| Compound | Symmetry | Functional | Result |
|---|---|---|---|
| MnB₃ | P-6m2 | DFT (r2SCAN) | max. atomic moment 0.73 μB; spontaneous magnetization 0.00 T; unsigned degree of spin polarisation at E_F 0.0 %; magnetic energy difference ΔE = E_other − E_FM (lowest-energy other order) -11 meV per magnetic atom |
| inverse Heusler RhFe₂Si | - | DFT-PBE | max. atomic moment 2.85 μB; spontaneous magnetization 1.17 T; unsigned degree of spin polarisation at E_F 52 %; magnetic energy difference ΔE = E_other − E_FM (lowest-energy other order) 109 meV per magnetic atom |
| KFePO4 | Pmn21 | r²SCAN+U+rVV10 | max. atomic moment 3.39 μB; spontaneous magnetization 0.00 T; magnetic energy difference ΔE = E_other − E_FM (lowest-energy other order) -6 meV per magnetic atom |
| ZnNi₄ | I4/m | DFT (r2SCAN) | max. atomic moment 0.60 μB; spontaneous magnetization 0.46 T; unsigned degree of spin polarisation at E_F 56 %; magnetic energy difference ΔE = E_other − E_FM (lowest-energy other order) 28 meV per magnetic atom |
| NbVO4 | I41md | r²SCAN+U | max. atomic moment 1.52 μB; spontaneous magnetization 0.35 T; magnetic energy difference ΔE = E_other − E_FM (lowest-energy other order) 6 meV per magnetic atom |
| LiNbO3-type NiPbO₃ | - | r²SCAN+U | max. atomic moment 1.67 μB; spontaneous magnetization 0.00 T; magnetic energy difference ΔE = E_other − E_FM (lowest-energy other order) -45 meV per magnetic atom |
| Mn2Ni4AlGe | R-3m | DFT (r2SCAN) | max. atomic moment 3.65 μB; spontaneous magnetization 1.10 T; unsigned degree of spin polarisation at E_F 38 %; magnetic energy difference ΔE = E_other − E_FM (lowest-energy other order) 45 meV per magnetic atom |
| Cr₇Se₈ | C2/m | DFT-PBE | max. atomic moment 3.17 μB; spontaneous magnetization 0.16 T; unsigned degree of spin polarisation at E_F 21 %; magnetic energy difference ΔE = E_other − E_FM (lowest-energy other order) -37 meV per magnetic atom |